DFT results

1. orthorhombic FeB(001) (space group Cmcm, No. 63), 7.4 Å thick: DFT (PBE) density of states within about 0.2 eV of the Fermi level 0.786 states/eV per atom, spin polarisation near the Fermi level -62.58 %, largest spin moment on one atom 1.641 μB
2. orthorhombic MoGe2(010) (space group Pnma, No. 62), 7.0 Å thick: DFT (PBEsol) density of states within about 0.2 eV of the Fermi level 0.471 states/eV per atom
3. monoclinic PdNb2S6 (space group C2/m, No. 12), 2D sheet, 2-layer-thick film: PBE+D3(BJ) density of states within about 0.2 eV of the Fermi level 0.167 states/eV per atom
4. monoclinic RhCoPt2(010) (space group C2/m, No. 12), 4.0 Å thick: DFT (PBEsol) density of states within about 0.2 eV of the Fermi level 1.566 states/eV per atom, spin polarisation near the Fermi level -39.05 %, largest spin moment on one atom 2.111 μB
5. rhombohedral In2PSb (space group R-3m, No. 166): DFT (PBEsol) density of states within about 0.2 eV of the Fermi level 0.489 states/eV per atom, mean Fermi velocity 7.953 10⁵ m/s
6. TiW (space group Cmmm), (010) surface, 13.7 Å film: optB88-vdW density of states within about 0.2 eV of the Fermi level 1.486 states/eV per atom
7. monoclinic LuTaS2Se2 (space group Pm, No. 6): DFT (PBE) density of states within about 0.2 eV of the Fermi level 0.131 states/eV per atom
8. monoclinic TaSnSe4 (space group P2/m, No. 10), 2D sheet, 1L nanosheet: r2SCAN+rVV10 density of states within about 0.2 eV of the Fermi level 0.400 states/eV per atom